When ordered W0.25Mo0.75S2 in Pmm2, No. 25 (+2% biaxial strain parallel to (010)) is calculated with GFN1-xTB (tight binding) (remark: doubtful: it relaxed to a cell whose proportions differ from the given one's by over 8%), the computed direct band gap is 1.038 eV.
We ran r²SCAN+rVV10 on boron suboxide in R-3m, No. 166 (uniaxially strained by +1.6% along [1-100]) and found that its strain energy per atom is 3.222 meV/atom and its σ_uniaxial (tensile > 0) is 9.135 GPa.
When scandium oxide in R-3c, No. 167 (cell parameters taken from In2O3) is calculated with vdW-DF-C09, the computed direct band gap is 3.852 eV. Experimentally, unstrained Sc2O3 (Ia-3) has a band gap of 5.9 eV (single crystal).
When Pd8Ge3Si in Pmm2 (at 4 GPa) is calculated with DFT (r2SCAN), the mean density of states in a window of roughly ±0.4 eV centred on E_F is 0.416 states/eV per atom.